DFT results

ZrTi2Ni3PdAs4 (Pm) was studied in r²SCAN, where its volume per atom equals 15.8 Å³/atom.

Within r2SCAN+rVV10, HgPdS2 (C2/c) is found to have a volume per atom of 23.8 Å³/atom.

ordered Mg0.5Zn0.5Al (I4/mmm) was studied in r²SCAN, where its volume per atom equals 17.0 Å³/atom.

Within r2SCAN+U, FrU(PO4)2 (P-3m1) is found to have a volume per atom of 19.5 Å³/atom.

Within r2SCAN+rVV10, K2YAcTe4 (P2/m) is found to have a volume per atom of 37.9 Å³/atom.

Within r2SCAN+rVV10, AmSe2Br2 (C2/m) is found to have a volume per atom of 29.4 Å³/atom.

Fr2TlAlCl6 (Fm-3m) was studied in r2SCAN+rVV10, where its volume per atom equals 30.7 Å³/atom.

CaMg4Au (Pmma) was studied in r²SCAN, where its volume per atom equals 24.1 Å³/atom.